According to DFT-LDA, t-Te (remark: doubtful: the gap is so narrow that the bands may be crossed or inverted) has a calculated E<sub>gap</sub> of 0.10 eV. In the lab, it shows a band gap of 0.34 eV (300 K).
According to GGA-PBE, the (010) surface of Ta2WCN2 in Amm2 (4.6 Å film) has a calculated E<sub>gap</sub> of 0.00 eV.
At the B3LYP level, a sheet of zirconium tin sulfide (ZrSnS<sub>4</sub>) in P2/m, #10 (1 layer thick) shows a calculated E<sub>gap</sub> of 1.51 eV.
According to GGA-PBE, YInGe<sub>2</sub>O<sub>7</sub> in C2, #5 has a calculated E<sub>gap</sub> of 2.74 eV.